DFT results

Within PBE+D3, Ga2NSb (P3m1) is found to have a theoretical band gap of 0.00 eV.
InS (P-6m2) was studied in B3PW91, where its theoretical band gap equals 1.88 eV. In experiments on InS (β, orthorhombic, Pnnm), the band gap is 2.07 eV (indirect).
GeSi2O6 (C2) was studied in SCAN, where its theoretical band gap equals 5.41 eV.
Within WC, GaAlN2 (P3m1) is found to have a theoretical band gap of 2.82 eV.
Within HSE06@PBE, CdZn2S2Se (P3m1) (in the MgZn2S2Se lattice) is found to have a theoretical band gap of 2.48 eV.
Within HSE03, ε-FeSi (P213) (+1.6% uniaxial strain along [111], other dimensions held) (remark: doubtful: the step to a band edge, which was taken from another method's bands, may not hold here) is found to have a theoretical band gap of 1.12 eV. Measurements on unstrained FeSi (cubic, P213) find a band gap of 0.06 eV (approximate, below 100 K; gap closes at higher temperature).
Within GLLB-SC, CdTe (P6_422) is found to have a theoretical band gap of 0.59 eV. When CdTe (F-43m) is measured, the band gap is 1.45 eV (bulk).
Within WC, CuInW2O8 (C2/c) (+2.4% biaxial strain in the (100) plane, other dimensions held) is found to have a theoretical band gap of 0.71 eV.
A sheet of Ta2NiSe5 (+4.5% biaxial strain in its plane) was studied in DFT (PBE), where its theoretical band gap equals 0.19 eV.
Within AM05, Ni3In2Bi2 (C2/m) (+1.5% biaxial strain in the (100) plane) is found to have a theoretical band gap of 0.00 eV.
InGaAl8As10 (Cm) ((100)-plane biaxial strain: +2%, cell clamped out of plane) was studied in DFT (PBE), where its theoretical band gap equals 0.91 eV.
Within GFN1-xTB (tight binding), 24R-SiC (-3% (0001) biaxial strain) is found to have a theoretical band gap of 1.97 eV. Experiment gives unstrained SiC (24R, R3m) a band gap of 2.73 eV.
Na2MgGeO4 (C2/m) (+1.5% (001) biaxial strain) was studied in DFT (PBEsol), where its theoretical band gap equals 2.69 eV.
Within PBE+D3(BJ), WSnS4 (P-6m2) (-2.4% (0001) biaxial strain) (remark: doubtful: the gap is so narrow that the bands may be crossed or inverted) is found to have a theoretical band gap of 0.03 eV.
CoAuC2Se2 (Pc) was studied in DFT-LDA, where its theoretical band gap equals 0.00 eV.
GeSi3 (R3m) (at 3 GPa) was studied in GW (G0W0@PBE), where its theoretical band gap equals 0.99 eV.